Relaxed structures from a DFT study of Mn on Si's site in SiC (F-43m)

They can include metastable forms and reference structures, such as a clean host or a free molecule. Learned potentials proposed many of the starting structures, and made any amorphous part.

A periodic cell (C108MnSi107, charge -2, net moment 5 μB), relaxed in HSE06:
216
Lattice="0 13.0701 0 -13.0701 0 0 0 0 13.0701" pbc="T T T"
Si -8.723 0 0
Si -4.347 0 0
Mn 0 0 0
Si -10.895 2.176 0.022
Si -6.535 2.177 0
Si 0 4.347 0
Si -8.707 4.363 0.002
Si -10.893 6.535 0
Si -6.535 6.535 0
Si -2.178 6.535 0
Si -4.363 8.707 0.003
Si 0 8.723 0
Si -6.535 10.892 0
Si -2.176 10.894 0.022
C -7.624 1.09 1.09
C -3.269 1.09 1.09
C -9.78 3.29 1.087
C -5.448 3.27 1.091
C -1.09 3.269 1.09
C -11.98 5.446 1.09
C -3.27 5.448 1.091
C -7.618 5.452 1.09
C -9.8 7.622 1.091
C -5.452 7.618 1.09
C -1.09 7.624 1.09
C -11.98 9.801 1.09
C -7.622 9.8 1.091
C -3.291 9.779 1.088
C -9.801 11.98 1.09
C -5.446 11.98 1.09
C -11.878 1.192 1.192
C -1.192 11.878 1.192
Si -10.894 0.022 2.176
Si -6.535 0 2.178
Si -13.048 2.176 2.176
Si -8.717 2.18 2.18
Si -4.351 2.173 2.174
Si -10.89 4.353 2.18
Si -6.535 4.357 2.179
Si -2.173 4.351 2.173
Si -8.713 6.535 2.179
Si -4.357 6.535 2.179
Si 0 6.535 2.178
Si -10.897 8.719 2.174
Si -6.535 8.713 2.179
Si -2.18 8.716 2.18
Si -8.719 10.897 2.174
Si -4.354 10.89 2.18
Si -0.022 10.894 2.176
Si -2.176 13.048 2.176
C -9.78 1.087 3.29
C -5.448 1.091 3.27
C -1.09 1.09 3.269
C -11.983 3.29 3.29
C -7.622 3.271 3.271
C -3.268 3.268 3.268
C -9.8 5.449 3.271
C -5.446 5.446 3.269
C -1.091 5.448 3.27
C -11.979 7.622 3.27
C -7.624 7.624 3.269
C -3.271 7.621 3.271
C -9.802 9.802 3.268
C -5.449 9.799 3.271
C -1.088 9.779 3.291
C -11.98 11.98 3.269
C -7.622 11.979 3.27
C -3.291 11.982 3.291
Si 0 0 4.347
Si -8.707 0.003 4.363
Si -10.89 2.18 4.353
Si -6.535 2.179 4.357
Si -2.174 2.173 4.351
Si -13.067 4.363 4.363
Si -8.714 4.357 4.357
Si -4.355 4.355 4.355
Si -10.892 6.535 4.357
Si -6.535 6.535 4.357
Si -2.179 6.535 4.357
Si -8.715 8.715 4.355
Si -4.357 8.713 4.357
Si -0.003 8.707 4.363
Si -10.897 10.897 4.351
Si -6.535 10.892 4.357
Si -2.18 10.89 4.354
Si -4.363 13.067 4.363
C -11.98 1.09 5.446
C -3.27 1.091 5.448
C -9.8 3.27 5.449
C -5.446 3.269 5.446
C -1.091 3.27 5.448
C -7.624 5.447 5.447
C -3.269 5.446 5.446
C -9.801 7.624 5.446
C -5.447 7.623 5.447
C -11.979 9.8 5.448
C -7.624 9.801 5.446
C -3.271 9.799 5.449
C -9.8 11.979 5.448
C -1.09 11.98 5.446
C -7.618 1.09 5.452
C -11.98 5.452 5.452
C -1.09 7.618 5.452
C -5.452 11.98 5.452
Si -10.893 0 6.535
Si -6.535 0 6.535
Si -2.178 0 6.535
Si -8.713 2.179 6.535
Si -4.357 2.179 6.535
Si 0 2.177 6.535
Si -10.892 4.357 6.535
Si -6.535 4.356 6.535
Si -2.179 4.357 6.535
Si -8.714 6.535 6.535
Si -4.357 6.535 6.535
Si 0 6.535 6.535
Si -10.892 8.713 6.535
Si -6.535 8.714 6.535
Si -2.179 8.713 6.535
Si -8.713 10.892 6.535
Si -4.357 10.891 6.535
Si 0 10.892 6.535
C -9.8 1.091 7.622
C -5.452 1.09 7.618
C -1.09 1.09 7.624
C -11.979 3.27 7.622
C -7.624 3.269 7.624
C -3.271 3.27 7.622
C -9.801 5.446 7.624
C -5.447 5.447 7.623
C -1.09 5.452 7.618
C -11.98 7.618 7.618
C -7.623 7.623 7.623
C -3.269 7.624 7.624
C -9.8 9.799 7.622
C -5.446 9.801 7.624
C -1.091 9.8 7.622
C -11.98 11.98 7.624
C -7.618 11.98 7.618
C -3.27 11.979 7.622
Si -4.363 0.003 8.707
Si 0 0 8.723
Si -10.897 2.174 8.719
Si -6.535 2.179 8.713
Si -2.18 2.18 8.717
Si -8.715 4.355 8.715
Si -4.357 4.357 8.714
Si -0.002 4.363 8.707
Si -10.891 6.535 8.713
Si -6.535 6.535 8.714
Si -2.179 6.535 8.713
Si -13.067 8.707 8.707
Si -8.714 8.713 8.713
Si -4.355 8.715 8.715
Si -10.89 10.89 8.717
Si -6.535 10.891 8.713
Si -2.174 10.897 8.719
Si -8.707 13.068 8.707
C -11.98 1.09 9.801
C -7.622 1.091 9.8
C -3.29 1.087 9.78
C -9.802 3.268 9.802
C -5.449 3.27 9.8
C -1.087 3.29 9.78
C -11.979 5.448 9.8
C -7.624 5.446 9.801
C -3.271 5.449 9.8
C -9.8 7.621 9.8
C -5.446 7.624 9.801
C -1.091 7.622 9.8
C -11.983 9.78 9.78
C -7.622 9.799 9.8
C -3.268 9.802 9.802
C -9.78 11.983 9.78
C -5.448 11.979 9.8
C -1.09 11.98 9.801
Si -6.535 0 10.893
Si -2.176 0.022 10.894
Si -8.719 2.174 10.896
Si -4.353 2.18 10.89
Si -0.022 2.176 10.895
Si -10.897 4.351 10.897
Si -6.535 4.357 10.891
Si -2.18 4.353 10.89
Si -8.713 6.535 10.891
Si -4.357 6.535 10.892
Si 0 6.535 10.893
Si -10.89 8.717 10.89
Si -6.535 8.713 10.892
Si -2.174 8.719 10.897
Si -13.048 10.894 10.894
Si -8.717 10.89 10.89
Si -4.351 10.897 10.897
Si -10.895 13.048 10.895
C -1.192 1.192 11.878
C -11.878 11.878 11.878
C -9.801 1.09 11.98
C -5.446 1.09 11.98
C -11.98 3.269 11.98
C -7.622 3.27 11.979
C -3.29 3.29 11.983
C -9.8 5.448 11.979
C -1.09 5.446 11.98
C -5.452 5.452 11.98
C -11.98 7.624 11.98
C -7.618 7.618 11.98
C -3.27 7.622 11.979
C -9.78 9.78 11.983
C -5.448 9.8 11.979
C -1.09 9.801 11.98
C -7.624 11.98 11.98
C -3.269 11.98 11.98
Si -2.176 2.176 13.048
Si -10.894 10.894 13.049
Si -4.363 4.363 13.067
Si -8.707 8.707 13.067

A periodic cell (C108MnSi107, charge -1, net moment 4 μB), relaxed in HSE06:
216
Lattice="0 13.0701 0 -13.0701 0 0 0 0 13.0701" pbc="T T T"
Si -8.731 0.012 0.007
Si -10.888 2.198 0.02
Si -6.539 2.178 0
Si -8.714 4.358 0.005
Si -4.355 4.354 -0.001
Si 0 4.36 0
Si -10.892 6.535 0.002
Si -6.533 6.534 0
Si -2.181 6.536 0
Si -8.713 8.711 0
Si -4.358 8.716 -0.001
Si 0.001 8.712 0.005
Si -10.896 10.872 0.02
Si -2.174 10.892 0
Si -13.052 13.058 0.007
C -11.981 1.095 1.101
C -7.616 1.09 1.101
C -3.266 1.089 1.087
C -9.805 3.293 1.115
C -5.444 3.267 1.089
C -1.089 3.269 1.09
C -11.983 5.45 1.093
C -7.62 5.448 1.091
C -3.269 5.445 1.089
C -9.8 7.62 1.093
C -5.445 7.625 1.089
C -1.093 7.622 1.091
C -11.979 9.777 1.115
C -7.624 9.801 1.09
C -3.269 9.803 1.089
C -9.803 11.975 1.101
C -5.447 11.981 1.087
C -1.097 11.98 1.101
Si -10.892 0 2.179
Si -6.533 0.002 2.18
Si -8.714 2.183 2.179
Si -4.355 2.178 2.176
Si 0 2.178 2.181
Si -10.892 4.368 2.189
Si -6.533 4.356 2.178
Si -2.179 4.356 2.177
Si -8.711 6.534 2.18
Si -4.357 6.535 2.178
Si -0.002 6.536 2.18
Si -10.892 8.702 2.189
Si -6.535 8.714 2.177
Si -2.18 8.714 2.178
Si -8.713 10.892 2.181
Si -4.358 10.893 2.176
Si 0.001 10.887 2.179
Si -2.181 13.068 2.18
C -9.801 1.091 3.27
C -5.442 1.089 3.269
C -1.093 1.09 3.27
C -11.983 3.272 3.272
C -7.62 3.27 3.27
C -3.269 3.268 3.267
C -5.444 5.446 3.268
C -1.092 5.446 3.268
C -9.801 5.452 3.274
C -11.983 7.618 3.274
C -7.621 7.624 3.268
C -3.269 7.624 3.268
C -9.8 9.798 3.272
C -5.445 9.802 3.267
C -1.093 9.8 3.27
C -11.982 11.979 3.27
C -7.62 11.98 3.27
C -3.272 11.981 3.269
Si -8.712 0 4.357
Si -4.357 0 4.357
Si -0.002 0 4.357
Si -10.892 2.18 4.357
Si -6.533 2.178 4.356
Si -2.181 2.178 4.358
Si -8.711 4.358 4.356
Si -4.357 4.356 4.357
Si -0.002 4.358 4.357
Si -10.892 6.535 4.357
Si -6.533 6.535 4.357
Si -2.18 6.535 4.357
Si -8.711 8.712 4.357
Si -4.357 8.714 4.357
Si -0.002 8.712 4.356
Si -10.892 10.89 4.357
Si -6.533 10.892 4.358
Si -2.181 10.892 4.356
C -11.982 1.091 5.444
C -7.62 1.09 5.443
C -3.272 1.089 5.445
C -9.8 3.272 5.442
C -5.445 3.268 5.447
C -1.093 3.27 5.444
C -7.621 5.446 5.446
C -3.269 5.446 5.446
C -11.983 5.452 5.439
C -9.801 7.618 5.439
C -5.445 7.624 5.446
C -1.092 7.624 5.446
C -11.983 9.798 5.442
C -7.62 9.8 5.444
C -3.269 9.802 5.447
C -9.801 11.979 5.444
C -5.442 11.981 5.445
C -1.093 11.98 5.443
Si -10.892 0 6.534
Si -2.181 0.002 6.533
Si -8.713 2.178 6.532
Si -4.358 2.178 6.538
Si 0.001 2.183 6.534
Si -10.892 4.368 6.524
Si -6.535 4.356 6.536
Si -2.18 4.356 6.536
Si -8.711 6.536 6.533
Si -4.357 6.535 6.536
Si -0.002 6.534 6.533
Si -10.892 8.702 6.524
Si -6.533 8.714 6.536
Si -2.179 8.714 6.536
Si -8.714 10.887 6.534
Si -4.355 10.893 6.538
Si 0 10.892 6.532
Si -6.533 13.068 6.533
C -9.803 1.095 7.612
C -5.447 1.089 7.627
C -1.097 1.09 7.613
C -11.979 3.293 7.598
C -7.624 3.269 7.623
C -3.269 3.267 7.624
C -9.8 5.45 7.62
C -5.445 5.445 7.624
C -1.093 5.448 7.622
C -11.983 7.62 7.62
C -7.62 7.622 7.622
C -3.269 7.625 7.624
C -9.805 9.777 7.598
C -5.444 9.803 7.624
C -1.089 9.801 7.623
C -11.981 11.975 7.612
C -7.616 11.981 7.613
C -3.266 11.981 7.627
Si -13.052 0.012 8.706
Si -4.357 0 8.717
Si -10.896 2.198 8.694
Si -6.545 2.173 8.718
Si -2.174 2.178 8.713
Si -8.713 4.36 8.714
Si -4.358 4.354 8.714
Si 0.001 4.358 8.708
Si -10.892 6.535 8.712
Si -6.533 6.536 8.713
Si -2.181 6.534 8.713
Si -8.714 8.712 8.708
Si -4.355 8.716 8.714
Si 0 8.711 8.714
Si -10.888 10.872 8.694
Si -6.539 10.892 8.713
Si -2.168 10.897 8.718
Si -8.731 13.058 8.706
C -12.017 1.18 9.711
C -9.766 11.89 9.711
C -7.642 1.088 9.804
C -3.263 1.088 9.804
C -9.803 3.28 9.796
C -5.447 3.265 9.803
C -1.097 3.279 9.802
C -11.982 5.448 9.801
C -7.62 5.448 9.801
C -3.272 5.447 9.802
C -9.801 7.622 9.801
C -5.442 7.623 9.802
C -1.093 7.622 9.801
C -11.981 9.79 9.797
C -7.616 9.791 9.802
C -3.266 9.805 9.803
C -5.45 11.982 9.804
C -1.072 11.982 9.804
Mn -10.892 0 10.892
Si -6.551 0 10.892
Si -2.162 0 10.892
Si -13.052 2.185 10.88
Si -8.731 2.185 10.904
Si -4.357 2.175 10.892
Si -10.892 4.358 10.892
Si -6.533 4.358 10.893
Si -2.181 4.358 10.89
Si -8.712 6.535 10.892
Si -4.357 6.535 10.892
Si -0.002 6.535 10.892
Si -10.892 8.712 10.892
Si -6.533 8.712 10.89
Si -2.181 8.712 10.893
Si -13.052 10.885 10.904
Si -8.731 10.885 10.88
Si -4.357 10.895 10.892
C -5.45 1.088 11.979
C -1.072 1.088 11.979
C -11.981 3.28 11.987
C -7.616 3.279 11.981
C -3.266 3.265 11.981
C -9.801 5.448 11.982
C -5.442 5.447 11.981
C -1.093 5.448 11.982
C -11.982 7.622 11.982
C -7.62 7.622 11.982
C -3.272 7.623 11.981
C -9.803 9.79 11.987
C -5.447 9.805 11.981
C -1.097 9.791 11.981
C -7.642 11.982 11.979
C -3.263 11.982 11.979
C -9.766 1.181 12.072
C -12.018 11.89 12.072
Si -4.357 0 13.067
Si -2.168 2.173 13.065
Si -6.545 10.897 13.065

A periodic cell (C108MnSi107, net moment 3 μB), relaxed in HSE06:
216
Lattice="0 13.0701 0 -13.0701 0 0 0 0 13.0701" pbc="T T T"
Si -8.719 0 0
Si -4.351 0 0
Mn 0 0 0
Si -6.535 2.178 0
Si -2.182 2.208 0.008
Si -4.364 4.363 0.001
Si 0 4.369 0
Si -10.888 6.535 0
Si -6.535 6.535 0
Si -2.182 6.535 0
Si -8.706 8.707 0.001
Si 0 8.702 0
Si -10.888 10.863 0.008
Si -6.535 10.893 0
C -7.626 1.089 1.088
C -3.261 1.094 1.086
C -11.956 1.174 1.114
C -9.792 3.282 1.088
C -5.447 3.267 1.09
C -1.094 3.292 1.094
C -7.62 5.448 1.09
C -11.979 5.451 1.091
C -3.274 5.451 1.091
C -9.797 7.62 1.091
C -5.45 7.623 1.09
C -1.091 7.62 1.091
C -11.976 9.779 1.094
C -7.623 9.803 1.09
C -3.278 9.788 1.088
C -1.114 11.896 1.114
C -9.809 11.977 1.086
C -5.444 11.982 1.088
Si -6.535 0 2.177
Si -2.17 0.003 2.17
Si -8.714 2.181 2.175
Si -4.355 2.179 2.178
Si -0.008 2.208 2.182
Si -10.889 4.362 2.181
Si -6.535 4.356 2.18
Si -2.183 4.369 2.183
Si -8.709 6.533 2.181
Si -4.361 6.537 2.181
Si 0 6.535 2.182
Si -10.887 8.702 2.183
Si -6.535 8.715 2.18
Si -2.181 8.709 2.181
Si -13.062 10.862 2.183
Si -8.715 10.892 2.178
Si -4.356 10.889 2.175
Si -10.9 13.068 2.17
C -9.807 1.091 3.263
C -5.445 1.089 3.266
C -1.086 1.094 3.261
C -11.982 3.282 3.278
C -7.624 3.266 3.268
C -3.268 3.269 3.268
C -9.799 5.447 3.271
C -5.447 5.445 3.269
C -1.091 5.451 3.274
C -11.979 7.62 3.274
C -7.623 7.625 3.269
C -3.271 7.623 3.271
C -9.802 9.801 3.268
C -5.446 9.804 3.268
C -1.088 9.788 3.278
C -11.984 11.977 3.261
C -7.625 11.982 3.266
C -3.263 11.98 3.263
Si -8.715 0 4.355
Si -4.355 0 4.355
Si 0 0 4.351
Si -10.895 2.181 4.356
Si -6.535 2.178 4.356
Si -2.178 2.179 4.355
Si -8.712 4.356 4.358
Si -4.358 4.357 4.358
Si -0.001 4.363 4.364
Si -10.889 6.533 4.361
Si -6.535 6.535 4.358
Si -2.181 6.537 4.361
Si -13.069 8.707 4.364
Si -8.712 8.714 4.358
Si -4.358 8.715 4.358
Si -10.892 10.892 4.355
Si -6.535 10.893 4.356
Si -2.175 10.889 4.356
C -11.982 1.089 5.444
C -7.625 1.089 5.445
C -3.266 1.089 5.445
C -9.802 3.266 5.446
C -5.446 3.266 5.446
C -1.09 3.267 5.447
C -7.624 5.445 5.446
C -3.269 5.445 5.447
C -9.801 7.625 5.447
C -5.446 7.625 5.446
C -11.98 9.803 5.447
C -7.624 9.804 5.446
C -3.268 9.804 5.446
C -9.804 11.982 5.445
C -5.445 11.982 5.445
C -1.088 11.982 5.444
C -11.98 5.448 5.45
C -1.09 7.623 5.45
Si -10.893 0 6.535
Si -6.535 0 6.535
Si -2.177 0 6.535
Si -8.714 2.178 6.535
Si -4.356 2.178 6.535
Si 0 2.178 6.535
Si -10.89 4.356 6.535
Si -6.535 4.356 6.535
Si -2.18 4.356 6.535
Si -8.712 6.535 6.535
Si -4.358 6.535 6.535
Si 0 6.535 6.535
Si -10.89 8.715 6.535
Si -6.535 8.715 6.535
Si -2.18 8.715 6.535
Si -8.714 10.893 6.535
Si -4.356 10.893 6.535
Si 0 10.893 6.535
C -9.804 1.089 7.625
C -5.445 1.089 7.625
C -1.088 1.089 7.626
C -11.98 3.267 7.623
C -7.624 3.266 7.624
C -3.268 3.266 7.624
C -9.801 5.445 7.623
C -5.446 5.445 7.624
C -1.09 5.448 7.62
C -11.98 7.623 7.62
C -7.624 7.625 7.624
C -3.269 7.625 7.623
C -9.802 9.804 7.624
C -5.446 9.804 7.624
C -1.09 9.803 7.623
C -11.982 11.982 7.626
C -7.625 11.982 7.625
C -3.266 11.982 7.625
Si -8.715 0 8.715
Si -4.355 0 8.715
Si 0 0 8.719
Si -10.892 2.179 8.715
Si -6.535 2.178 8.714
Si -2.175 2.181 8.714
Si -13.069 4.364 8.706
Si -8.712 4.357 8.712
Si -4.358 4.356 8.712
Si -10.889 6.537 8.709
Si -6.535 6.535 8.712
Si -2.181 6.533 8.709
Si -8.712 8.715 8.712
Si -4.358 8.714 8.712
Si -0.001 8.707 8.706
Si -10.895 10.889 8.714
Si -6.535 10.893 8.714
Si -2.178 10.892 8.715
C -11.984 1.094 9.809
C -7.625 1.089 9.804
C -3.263 1.091 9.807
C -9.802 3.269 9.802
C -5.446 3.266 9.802
C -1.088 3.282 9.792
C -7.623 5.445 9.801
C -3.271 5.447 9.799
C -11.979 5.451 9.796
C -9.799 7.623 9.799
C -5.447 7.625 9.801
C -1.091 7.62 9.797
C -11.982 9.788 9.792
C -7.624 9.804 9.802
C -3.268 9.801 9.802
C -9.807 11.98 9.807
C -5.445 11.982 9.804
C -1.086 11.977 9.809
Si -10.9 0.003 10.9
Si -6.535 0 10.893
Si -13.062 2.208 10.887
Si -8.715 2.179 10.892
Si -4.356 2.181 10.895
Si -10.887 4.369 10.887
Si -6.535 4.356 10.89
Si -2.181 4.362 10.889
Si -8.709 6.537 10.889
Si -4.361 6.533 10.889
Si 0 6.535 10.888
Si -10.889 8.709 10.889
Si -6.535 8.715 10.89
Si -2.183 8.702 10.887
Si -8.714 10.889 10.895
Si -4.355 10.892 10.892
Si -0.008 10.863 10.888
Si -2.17 13.068 10.9
C -9.809 1.094 11.984
C -5.444 1.089 11.982
C -1.114 1.174 11.956
C -11.976 3.292 11.976
C -7.623 3.267 11.98
C -3.278 3.282 11.982
C -5.45 5.448 11.98
C -9.796 5.451 11.979
C -1.091 5.451 11.979
C -11.979 7.62 11.979
C -7.62 7.623 11.98
C -3.274 7.62 11.979
C -9.792 9.788 11.982
C -5.447 9.803 11.98
C -1.094 9.779 11.976
C -11.956 11.897 11.956
C -7.626 11.982 11.982
C -3.261 11.977 11.984
Si -10.887 2.208 13.062
Si -8.706 4.364 13.069
Si -4.364 8.707 13.069
Si -2.183 10.862 13.062

A periodic cell (C108MnSi107, charge +1, net moment 2 μB), relaxed in HSE06:
216
Lattice="0 13.0701 0 -13.0701 0 0 0 0 13.0701" pbc="T T T"
Si -4.36 0.003 0.003
Si 0 0.006 0
Si -10.89 2.178 0
Si -6.535 2.178 0
Si -2.18 2.178 0
Si -8.711 4.354 0.003
Si 0 4.351 0
Si -10.878 6.521 0.023
Si -6.535 6.534 0
Si -8.707 8.713 0
Si -4.363 8.713 0
Mn 0 8.713 0
Si -6.535 10.893 0
Si -2.192 10.905 0.023
C -11.981 1.089 1.089
C -7.625 1.089 1.089
C -3.269 1.091 1.09
C -9.802 3.266 1.09
C -5.446 3.268 1.089
C -1.089 3.268 1.089
C -11.978 5.44 1.092
C -7.623 5.445 1.09
C -3.266 5.447 1.089
C -9.796 7.621 1.092
C -5.446 7.624 1.089
C -1.104 7.61 1.104
C -11.966 9.817 1.104
C -7.624 9.802 1.089
C -3.274 9.805 1.092
C -9.804 11.98 1.089
C -5.447 11.982 1.09
C -1.092 11.987 1.092
Si -10.892 0.002 2.178
Si -6.536 0.001 2.18
Si -2.184 0.008 2.184
Si -8.712 2.177 2.18
Si -4.358 2.179 2.18
Si 0 2.178 2.18
Si -10.886 4.349 2.184
Si -6.534 4.355 2.18
Si -2.178 4.354 2.178
Si -13.047 6.521 2.192
Si -8.705 6.53 2.184
Si -4.359 6.535 2.178
Si -10.878 8.69 2.192
Si -6.535 8.713 2.18
Si -2.192 8.736 2.192
Si -8.711 10.891 2.178
Si -4.365 10.897 2.184
Si -0.023 10.905 2.192
C -9.803 1.088 3.267
C -5.446 1.09 3.268
C -1.09 1.091 3.269
C -11.981 3.266 3.269
C -7.624 3.267 3.268
C -3.267 3.269 3.267
C -9.801 5.445 3.269
C -5.445 5.446 3.267
C -1.089 5.447 3.266
C -11.978 7.621 3.274
C -7.623 7.624 3.269
C -3.266 7.624 3.266
C -9.804 9.803 3.266
C -5.447 9.803 3.269
C -1.092 9.805 3.274
C -11.981 11.98 3.266
C -7.626 11.98 3.267
C -3.269 11.982 3.269
Si -8.713 0 4.357
Si -4.359 0.002 4.359
Si -0.003 0.003 4.36
Si -10.891 2.177 4.358
Si -6.535 2.178 4.358
Si -2.18 2.179 4.358
Si -13.067 4.354 4.36
Si -8.711 4.355 4.359
Si -4.357 4.356 4.357
Si -10.886 6.53 4.365
Si -6.534 6.534 4.358
Si -2.178 6.535 4.359
Si -8.711 8.71 4.36
Si -4.36 8.717 4.36
Si 0 8.713 4.363
Si -10.892 10.891 4.359
Si -6.536 10.893 4.358
Si -2.184 10.897 4.365
C -11.981 1.089 5.445
C -7.625 1.089 5.446
C -3.268 1.09 5.446
C -9.802 3.267 5.446
C -5.446 3.268 5.446
C -1.089 3.268 5.445
C -11.981 5.445 5.447
C -7.624 5.446 5.446
C -3.267 5.446 5.445
C -9.802 7.624 5.447
C -5.445 7.624 5.445
C -1.089 7.624 5.446
C -11.981 9.802 5.446
C -7.625 9.803 5.446
C -3.269 9.803 5.447
C -9.803 11.98 5.444
C -5.446 11.981 5.446
C -1.09 11.982 5.447
Si -10.891 0.001 6.534
Si -6.535 0.001 6.535
Si -2.18 0.001 6.536
Si -8.713 2.178 6.535
Si -4.358 2.178 6.535
Si 0 2.178 6.535
Si -10.891 4.355 6.536
Si -6.535 4.356 6.535
Si -2.18 4.355 6.534
Si -8.712 6.534 6.536
Si -4.358 6.534 6.534
Si 0 6.534 6.535
Si -10.89 8.713 6.535
Si -6.535 8.713 6.535
Si -2.18 8.713 6.535
Si -8.712 10.893 6.534
Si -4.358 10.893 6.536
Si 0 10.893 6.535
C -9.802 1.09 7.624
C -5.446 1.089 7.625
C -1.089 1.089 7.625
C -11.981 3.268 7.625
C -7.625 3.268 7.625
C -3.268 3.267 7.624
C -9.803 5.446 7.626
C -5.446 5.446 7.624
C -1.09 5.445 7.623
C -11.981 7.624 7.624
C -7.625 7.624 7.625
C -3.269 7.624 7.623
C -9.802 9.803 7.623
C -5.446 9.803 7.625
C -1.089 9.802 7.624
C -11.981 11.982 7.623
C -7.624 11.981 7.624
C -3.267 11.98 7.626
Si -13.067 0.003 8.711
Si -8.711 0.002 8.711
Si -4.357 0 8.713
Si -10.891 2.179 8.712
Si -6.535 2.178 8.713
Si -2.18 2.177 8.712
Si -8.713 4.356 8.713
Si -4.359 4.355 8.711
Si -0.003 4.354 8.711
Si -10.892 6.535 8.711
Si -6.536 6.534 8.712
Si -2.184 6.53 8.705
Si -8.711 8.717 8.711
Si -4.36 8.71 8.711
Si 0 8.713 8.707
Si -10.886 10.897 8.705
Si -6.534 10.893 8.712
Si -2.178 10.891 8.711
C -11.981 1.091 9.802
C -7.624 1.09 9.802
C -3.267 1.088 9.803
C -9.803 3.269 9.803
C -5.446 3.267 9.802
C -1.09 3.266 9.802
C -11.981 5.447 9.804
C -7.626 5.446 9.803
C -3.269 5.445 9.801
C -9.804 7.624 9.804
C -5.447 7.624 9.802
C -1.092 7.621 9.796
C -11.978 9.805 9.796
C -7.623 9.803 9.802
C -3.266 9.803 9.804
C -9.801 11.982 9.801
C -5.445 11.98 9.803
C -1.089 11.98 9.804
Si -10.886 0.008 10.886
Si -6.534 0.001 10.891
Si -2.178 0.002 10.892
Si -8.712 2.179 10.891
Si -4.358 2.177 10.891
Si 0 2.178 10.89
Si -2.184 4.349 10.886
Si -10.892 4.354 10.892
Si -6.536 4.355 10.891
Si -8.711 6.535 10.892
Si -4.365 6.53 10.886
Si -0.023 6.521 10.878
Si -10.878 8.736 10.878
Si -6.535 8.713 10.89
Si -2.192 8.69 10.878
Si -13.047 10.905 10.878
Si -8.705 10.897 10.886
Si -4.359 10.891 10.892
C -9.802 1.091 11.981
C -5.446 1.089 11.981
C -1.089 1.089 11.981
C -11.981 3.268 11.981
C -7.625 3.268 11.981
C -3.269 3.266 11.981
C -9.804 5.447 11.981
C -5.447 5.445 11.981
C -1.092 5.44 11.978
C -11.966 7.61 11.966
C -7.624 7.624 11.981
C -3.274 7.621 11.978
C -9.796 9.805 11.978
C -5.446 9.802 11.981
C -1.104 9.817 11.966
C -11.978 11.987 11.978
C -7.623 11.982 11.981
C -3.266 11.98 11.981
Si -2.192 6.521 13.047
Si -10.878 10.905 13.047
Si -8.711 0.003 13.067
Si -4.36 4.354 13.067
